Calculated properties

Zr₃C₂Si (space group P6₃/mmc) by vdW-DF2 → volume 16 Å³/atom
FePd₂Cu (space group P4/mmm), uniaxial strain ∥ [001]: -0.75% by EAM (force field) → volume 13 Å³/atom
MgPb₂I₆ (space group C2/m) by optB88-vdW → volume 41 Å³/atom
Zn2AsN3 (space group Cmc21) by vdW-DF3-opt1 → volume 12 Å³/atom
HgZnSTe (space group I2₁2₁2₁) by Stillinger-Weber (force field) → volume 26 Å³/atom
CsK₂Cu₃As₂ (space group R-3m), external pressure of 8 GPa by PBEsol+D3 → volume 20 Å³/atom
Li₂Al₂SeS₃ (space group C2) by GGA-PBEsol → volume 20 Å³/atom
Ga₃AlPAs₃ (space group Pmm2), ε_biax = +1.5% in the (001) plane by SevenNet-0 (machine-learned potential) → volume 23 Å³/atom
CdIn2GeO6 (space group R3) by rMS-RPBEl → volume 12 Å³/atom
Mg₃SSe₂ (space group Immm) by DFT-LDA → volume 19 Å³/atom
Ag₂HgGeS₂Se₂ (space group Fmm2) by PET-OMat-S (machine-learned potential) → volume 26 Å³/atom
Ti₅VNiPd (space group Pmm2), ε_biax = +1.5% in the (100) plane by r2SCAN+SOC → volume 15 Å³/atom
BiTeS (space group C2/m), uniaxial strain ∥ [010]: +2.4% by GGA-PBEsol → volume 30 Å³/atom
CdGa4P4Te (space group R3m) by PET-OMat-S+D3(BJ) (machine-learned potential) → volume 22 Å³/atom
Li₃Sc₃Ag₃Al₂Ga (space group Imm2) by HSE → volume 17 Å³/atom
ErOF (space group P4/nmm) by GGA-PBEsol → volume 11 Å³/atom